Computed values

crystal & space group & case & method & remark & result \\
\hline
OH-terminated amorphous SiO$_2$ (4.1 OH nm⁻²) & - & reaction O-H* + RuO4 → O-RuO3(OH)* at a full inhibitor layer of trimethoxy(propyl)silane (bound by Si(nPr)(OMe)3 + H* → SiC5H13O2* + CH4O; 2.8 per nm²), 1.45 nm² periodic slab model & HSE06-D3(BJ)//r2SCAN+rVV10 & not checked against measurements; an unconfirmed saddle; one patch of a glass that a learned potential made; the slab has a lower form & transition-state energy referenced to the reactants at infinite separation 1.84 eV; transition-state energy relative to the adsorbed state 2.23 eV; TS energy on the inhibited surface relative to that on the uninhibited surface, each at its best site 1.04 eV \\
SiBrI$_2$* → SiI$_2$* + Br* on the Si-terminated tetragonal MoSi$_2$(112) surface & - & - & harmonic transition-state theory on optB88-vdW//rev-vdW-DF2 & the same calculation in rev-vdW-DF2 missed its lab check on barriers; a pose with a barely broken bond is lower; the surface itself rearranges & base-10 logarithm of the per-site reverse rate constant in s⁻¹ at 300 °C and unit coverages 4.7 \\
diamond cubic Si & Fd-3m & Zn on Si's site next to interstitial Li, charge -1, atom: Li with 1 Zn at 2.33 Å and 9 Si at 2.50 to 2.82 Å, part of the defect & PBEsol ΔSCF on r2SCAN geometries & such values missed their lab check, which had only other elements; one k-point can split like atoms by about 0.3 eV & Li 1s core-level binding energy shift relative to interstitial Li in charge state +1 -1.08 eV \\
amorphous Si$_3$N$_4$ with surface densities of 4.3 NH$_2$ and 4.3 NH per nm² & - & reaction [C2H2N3]* + HfCl4 → Cl* + [C2H2N3]HfCl3 at a full inhibitor layer of 1,2,4-triazole (bound by triazole + NH2* → C2H2N3* + NH3; 3.4 per nm²), less one molecule per cell,, lateral cell area 1.16 nm², under 10 Pa of gas & transition-state theory on HSE06-D3(BJ)//r2SCAN+rVV10 & not checked against measurements; from a constrained structure, not a true saddle; its edge-sharing tetrahedra may be unusually reactive; one patch of a glass that a learned potential made; the slab has a lower form; with estimated vibrations & Arrhenius parameter E$_a$ for the rate constant from the adsorbed state at 250 °C 2.17 eV; decadic logarithm of the rate coefficient in s⁻¹ for reaction out of the adsorbed state at 250 °C -7.8; common logarithm of the rate coefficient for the reverse process (per second) at 250 °C 4.8; log10 of the reaction probability per impingement at T = 250 °C -4.7 \\
(0001) surface of fluorinated α-Al$_2$O$_3$, 15.3 F atoms/nm² & - & reaction Al(dmae)* + F* + Hdmae(g) → Al(dmae)2* + HF(g) (dmae = 2-dimethylaminoethoxide) at a top Al atom (originally bonded to 3 O and 3 F), in-plane supercell area: 1.37 nm2 & ωB97M-V//r2SCAN+rVV10 & not checked against measurements; a state may be metastable & reaction energy for uptake of the ligand 0.37 eV \\
the gas-phase dissociative electron attachment e⁻ + SiF2(OMe) → SiF2 + OCH3⁻ & - & - & ωB97M-V//ωB97X-D3(BJ) & not checked against measurements & thermochemical threshold at 0 K 1.15 eV \\
elementary step CH$_3$C(C)CHC(CH$_2$)CH$_3$* + * → CH$_3$C(C)CHC(CH)CH$_3$* + H* on Ru(0001) & - & - & RPBE//rev-vdW-DF2 & not checked against measurements & Δ$_r$E for separately adsorbed species -0.48 eV \\
OH-terminated amorphous HfO$_2$ (6.7 OH nm⁻²) & - & reaction O-H* + HfI4 → O-HfI3* + HI at a full inhibitor layer of butanethiol (bound by BuSH + OH* → C4H9S* + H2O; 3.3 per nm²), lateral cell area 1.19 nm², under 10 Pa of gas & transition-state theory on r2SCAN+rVV10 & not checked against measurements; one patch of a glass that a learned potential made; with estimated vibrations & base-10 logarithm of the per-site net rate in s⁻¹ at 150 °C, assuming no competing reactions -4.7; base-10 logarithm of the per-site net rate in s⁻¹ at 250 °C, assuming no competing reactions -4.0; base-10 logarithm of the per-site net rate in s⁻¹ at 350 °C, assuming no competing reactions -3.7 \\
cubic In$_2$O$_3$ & - & $\mathrm{Bi_{In}}$, 24d site, 6-fold O coordination, mean distance 2.19 Å & r2SCAN with HSE06 band edges & spin-orbit coupling matters here, and is left out; the host's gap may be too narrow & (+/2+) double donor level above the valence band 1.57 eV; (+/2+) double donor level below the conduction band 1.04 eV; (0/+) donor level above the valence band 1.85 eV; (0/+) donor level below the conduction band 0.75 eV \\
rutile TiO2 & - & (110) film strained 25% of the way to the lattice of IrO2, space group Cmm2, the ideal rutile cell's axes a ≤ b, single domain at 0 K and fixed strain & DFT (PBEsol) & the same calculation in r2SCAN+rVV10 missed its lab check; functionals disagree on whether it's polar; the cell is polar, so this may be a frozen ferroelectric's response; undoped rutile TiO2 comes out much too soft & isotropic average of the static dielectric tensor 242; static relative permittivity along the film normal 250; total (electronic + ionic) dielectric constant along a 232; b-axis static dielectric constant 232; static permittivity ε$_c$ 263 \\
reaction in water of the H$_2$F$_3$⁻ anion with the silicon nitride model compound Si(OH)$_3$-NH$_2$ to break the Si–N bond & - & with 3 extra explicit water molecules and 1 M etchant, via an associative route & DLPNO-CCSD(T)/CBS//B3LYP-D4 plus ωB97M-V/SMD solvation & this method missed its lab check & G$_{rel}$ of the reactant complex (RC) at 25 °C, with the infinitely separated reactants set to zero -0.7 kJ mol⁻¹; G$_{rel}$ of the Si–F bond-forming, H-transfer transition state TS1 (25 °C, zero at separated reactants) 23.8 kJ mol⁻¹; Gibbs free energy of the intermediate (adduct) relative to the separated reactants at 25 °C -46.3 kJ mol⁻¹; ΔG(isolated reactants → transition state 2) for cleavage of the Si–N bond at 25 °C -33.1 kJ mol⁻¹; ΔG(separated reactants → product complex) at 25 °C -74.9 kJ mol⁻¹ \\
Ge(100)-(2×1) with 0.5 ML OH and 0.5 ML H (one of each on every dimer, OH all on one side of the row) & - & band of the antisymmetric C-H stretch of CH3 bonded to N (the 2nd highest in wavenumber of 3 such; one mode per cell) at the reacting site after the step O-H* + Hf(NEtMe)4 → O-Hf(NEtMe)3* + HNEtMe, slab model with a cell area of 1.3 nm² & DFT (PBEsol) & the product may have lower forms & average length of the stretching bonds 1.107 angstrom \\
bare W(110) & - & reaction [C4H11O3Si]* + Mo(CO)6 → [C4H11O3Si]Mo(CO)5* + CO at a full inhibitor layer of butyltrihydroxysilane (bound by Si(nBu)(OH)3 → SiC4H11O3* + ½ H2; 5.4 per nm²), less one molecule per cell,, 1.48 nm² cell & rev-vdW-DF2//r2SCAN+rVV10 & not checked against measurements; from a constrained structure, not a true saddle; the reference layer relaxed to a lower form; the top may be a constrained point on the way into the layer & transition-state energy referenced to the reactants at infinite separation 2.48 eV \\
gas-phase dissociative ionization e⁻ + AlMe2(NEt2) → AlMe2 + NEt2⁺ (rearranged) + 2 e⁻ & - & - & B2GP-PLYP-D3(BJ)//ωB97X-D3(BJ) & not checked against measurements & thermochemical threshold at 0 K 9.11 eV \\
P-segregated Ru(0001)/α-quartz SiO$_2$(0001) coincidence interface, O-terminated & - & 1 solute per 0.82 nm², 13:4 surface unit cell match, twist angle 13.9°, SiO$_2$ strain -0.9% and -0.9% & DFT (PBEsol) & the same calculation in r2SCAN missed its lab check; an idealized interface, with no sites tried inside the SiO2; the fracture surfaces are metastable; the bare oxygen-rich face may have a lower form & ΔW$_{sep}$ per solute atom (Rice-Wang), solute on the Ru fracture surface, negative for embrittlement -0.52 eV \\
Mo/Si-terminated A15 Mo3Si(100) under a thin melt-quenched Al2O3 layer & - & layer of 52 atoms per nm², mean of 2 samples, 95 Å² surface cell & PBEsol + Boltzmann transport & the same calculation in r2SCAN missed its lab check on pure metals; a learned potential made the layer & drift-momentum loss fraction 1 − p on electron scattering (specular = 0) 0.568; direction-averaged (ρ − ρ$_{bulk}$)·d per surface of a thick film 11.27 μΩ cm nm; per-surface coefficient of the 1/thickness term in thick-film resistivity along the less resistive of two perpendicular surface axes 11.27 μΩ cm nm; surface-scattering resistivity contribution times thickness, per surface of a thick film, with current along the more resistive of two perpendicular in-plane directions 11.27 μΩ cm nm \\